First-principles data

Task: estimate the B2GP-PLYP-D3(BJ)//ωB97X-D3(BJ) result for the gas-phase ion-pair formation e⁻ + Mo(EtCp)2H2 → Mo(EtCp)2H⁺ + H⁻ + e⁻ (remark: not checked against measurements; a ground state's spin is unsure).
Answer: 0 K thermochemical limit for the reaction 8.24 eV

Q: What does B2GP-PLYP-D3(BJ)//ωB97X-D3(BJ) give for the gas-phase ion-pair formation e⁻ + CH2=CMeCOOMe → CH3C(CH2)C(O)OCH2⁺ + H⁻ + e⁻ (parent molecule: methyl methacrylate) (remark: not checked against measurements)?
A: The 0 K thermochemical limit for the reaction is 10.58 eV.

Q: What does r2SCAN-D4//ωB97X-D3(BJ) give for the gas-phase ion-pair formation e⁻ + CaO → Ca⁺ + O⁻ + e⁻ (remark: not checked against measurements)?
A: The 0 K thermochemical limit for the reaction is 9.05 eV.

Q: What does B2GP-PLYP-D3(BJ)//ωB97X-D3(BJ) give for the gas-phase dissociative electron attachment e⁻ + InCl2(NMe2) → InCl(NMe2) + Cl⁻ (remark: not checked against measurements)?
A: The 0 K thermochemical limit for the reaction is 0.12 eV.

Q: What does B2GP-PLYP-D3(BJ)//ωB97X-D3(BJ) give for the gas-phase dissociative ionization e⁻ + BCl2(NEtMe) → BCl2 + NEtMe⁺ (rearranged) + 2 e⁻ (remark: not checked against measurements)?
A: The 0 K thermochemical limit for the reaction is 10.49 eV.

Task: estimate the r2SCAN-D4//ωB97X-D3(BJ) result for the gas-phase ion-pair formation e⁻ + GeH3(OMe) → GeH3⁻ + OCH3⁺ (rearranged) + e⁻ (remark: not checked against measurements).
Answer: 0 K thermochemical limit for the reaction 9.29 eV

Q: What does ωB97M-V//ωB97X-D3(BJ) give for the gas-phase dissociative ionization e⁻ + TeMeBr → TeMe + Br⁺ + 2 e⁻ (remark: not checked against measurements)?
A: The 0 K thermochemical limit for the reaction is 13.76 eV.

Q: What does r2SCAN-D4//ωB97X-D3(BJ) give for the gas-phase dissociative electron attachment e⁻ + CFCl2 → CFCl + Cl⁻ (remark: not checked against measurements)?
A: The 0 K thermochemical limit for the reaction is -0.75 eV.

Task: estimate the r2SCAN-D4//ωB97X-D3(BJ) result for the gas-phase dissociative electron attachment e⁻ + GeHF3 → GeF3 + H⁻ (remark: not checked against measurements).
Answer: 0 K thermochemical limit for the reaction 2.78 eV

Task: estimate the PBE0-D3(BJ)//ωB97X-D3(BJ) result for the gas-phase dissociative ionization e⁻ + CuCl(NCMe) → Cu(NCMe)⁺ + Cl + 2 e⁻ (NCMe: acetonitrile) (remark: not checked against measurements).
Answer: 0 K thermochemical limit for the reaction 10.62 eV

Task: estimate the CCSD(T)//ωB97X-D3(BJ) result for dissociative electron attachment to gas-phase Zr(SH)<sub>4</sub> forming SH⁻ and Zr(SH)<sub>3</sub> (remark: not checked against measurements).
Answer: 0 K thermochemical limit for the reaction 1.58 eV

Q: What does B2GP-PLYP-D3(BJ)//ωB97X-D3(BJ) give for the gas-phase dissociative ionization e⁻ + Te(vinyl)Cl → Te(vinyl) + Cl⁺ + 2 e⁻ (remark: not checked against measurements)?
A: The 0 K thermochemical limit for the reaction is 15.43 eV.

Q: What does CCSD(T)//ωB97X-D3(BJ) give for the gas-phase dissociative electron attachment e⁻ + 1-C4H8 → C2H5⁻ + C2H3 (parent molecule: 1-butene) (remark: not checked against measurements)?
A: The 0 K thermochemical limit for the reaction is 4.44 eV.

Q: What does B2GP-PLYP-D3(BJ)//ωB97X-D3(BJ) give for the gas-phase dissociative electron attachment e⁻ + RuH(PF3)3 → RuH(PF3)2 + PF3⁻ (remark: not checked against measurements)?
A: The 0 K thermochemical limit for the reaction is 2.16 eV.

Q: What does CCSD(T)//ωB97X-D3(BJ) give for the gas-phase dissociative ionization e⁻ + SiHMe → SiMe + H⁺ + 2 e⁻ (remark: not checked against measurements)?
A: The 0 K thermochemical limit for the reaction is 16.83 eV.

Task: estimate the ωB97M-V//ωB97X-D3(BJ) result for the gas-phase dissociative electron attachment e⁻ + AuBr2 → AuBr + Br⁻ (remark: not checked against measurements; includes a large, rough spin-orbit shift).
Answer: 0 K thermochemical limit for the reaction -1.30 eV

Task: estimate the ωB97M-V//ωB97X-D3(BJ) result for the ionizing electron–Ir(CO)<sub>2</sub>(NO) collision in the gas phase that yields the Ir(CO)<sub>2</sub> cation, a neutral NO fragment and 2 free electrons (remark: not checked against measurements; unsure, as CCSD(T) disagrees; a ground state's spin is unsure).
Answer: 0 K thermochemical limit for the reaction 10.17 eV

Task: estimate the r2SCAN-D4//ωB97X-D3(BJ) result for the gas-phase dissociative electron attachment e⁻ + SnH2Me → SnH2⁻ + CH3 (remark: not checked against measurements).
Answer: 0 K thermochemical limit for the reaction 0.35 eV

Task: estimate the PBE0-D3(BJ)//ωB97X-D3(BJ) result for WHCl<sub>2</sub>⁺ formation from gas-phase WH<sub>2</sub>Cl<sub>2</sub> (e⁻ + WH<sub>2</sub>Cl<sub>2</sub> → WHCl<sub>2</sub>⁺ + H + 2e⁻) (remark: not checked against measurements).
Answer: 0 K thermochemical limit for the reaction 10.94 eV

Q: What does r2SCAN-D4//ωB97X-D3(BJ) give for the gas-phase dissociative electron attachment e⁻ + RhF2 → RhF + F⁻ (remark: not checked against measurements; an electronic state is unsure)?
A: The 0 K thermochemical limit for the reaction is 1.33 eV.

Task: estimate the CCSD(T)//ωB97X-D3(BJ) result for the gas-phase dissociative ionization e⁻ + SnMeI3 → SnMeI2⁺ + I + 2 e⁻ (remark: not checked against measurements).
Answer: 0 K thermochemical limit for the reaction 9.75 eV

Task: estimate the PBE0-D3(BJ)//ωB97X-D3(BJ) result for the gas-phase reaction e + TiF(OH) → Ti(OH) + F⁺ + 2e (remark: not checked against measurements; a ground state's spin is unsure).
Answer: 0 K thermochemical limit for the reaction 23.86 eV

Task: estimate the CCSD(T)//ωB97X-D3(BJ) result for the C<sub>2</sub>H<sub>3</sub>F + F⁻ channel of DEA to gaseous CH<sub>2</sub>FCHF (parent molecule: 1,2-difluoroethyl radical) (remark: not checked against measurements).
Answer: 0 K thermochemical limit for the reaction -1.46 eV

Q: What does ωB97M-V//ωB97X-D3(BJ) give for RhO⁺ formation from gas-phase RhOF (e⁻ + RhOF → RhO⁺ + F + 2e⁻) (remark: not checked against measurements)?
A: The 0 K thermochemical limit for the reaction is 12.72 eV.

Task: estimate the r2SCAN-D4//ωB97X-D3(BJ) result for the gas-phase dissociative ionization e⁻ + SbCl2(SMe) → SbCl(SMe)⁺ + Cl + 2 e⁻ (remark: not checked against measurements).
Answer: 0 K thermochemical limit for the reaction 10.83 eV

Q: What does PBE0-D3(BJ)//ωB97X-D3(BJ) give for the gas-phase dissociative ionization e⁻ + HfCl4(thf) → HfCl4 + THF⁺ + 2 e⁻ (thf: tetrahydrofuran) (remark: not checked against measurements)?
A: The 0 K thermochemical limit for the reaction is 9.96 eV.

Task: estimate the B2GP-PLYP-D3(BJ)//ωB97X-D3(BJ) result for the gas-phase ion-pair formation e⁻ + RhMeF → RhF⁻ + CH3⁺ + e⁻ (remark: not checked against measurements; a ground state's spin is unsure).
Answer: 0 K thermochemical limit for the reaction 10.70 eV

Q: What does PBE0-D3(BJ)//ωB97X-D3(BJ) give for Br⁻ formation from gaseous SiCl<sub>2</sub>BrI by electron-induced ion-pair dissociation, leaving SiCl<sub>2</sub>I⁺ (remark: not checked against measurements)?
A: The 0 K thermochemical limit for the reaction is 8.14 eV.

Q: What does PBE0-D3(BJ)//ωB97X-D3(BJ) give for the RhO + Br⁻ channel of DEA to gaseous RhOBr (remark: not checked against measurements)?
A: The 0 K thermochemical limit for the reaction is -0.45 eV.

Task: estimate the r2SCAN-D4//ωB97X-D3(BJ) result for H⁻ formation from gaseous C<sub>2</sub>HF<sub>5</sub> by electron-induced ion-pair dissociation, leaving C<sub>2</sub>F<sub>5</sub>⁺ (parent molecule: pentafluoroethane) (remark: not checked against measurements).
Answer: 0 K thermochemical limit for the reaction 12.75 eV

Q: What does ωB97M-V//ωB97X-D3(BJ) give for fragmentation of a free IrBr molecule into atomic iridium and the Br⁻ anion upon electron capture (remark: not checked against measurements)?
A: The 0 K thermochemical limit for the reaction is -0.18 eV.

Task: estimate the B2GP-PLYP-D3(BJ)//ωB97X-D3(BJ) result for CClBr⁺ formation from gas-phase CCl<sub>2</sub>Br (e⁻ + CCl<sub>2</sub>Br → CClBr⁺ + Cl + 2e⁻) (remark: not checked against measurements).
Answer: 0 K thermochemical limit for the reaction 11.76 eV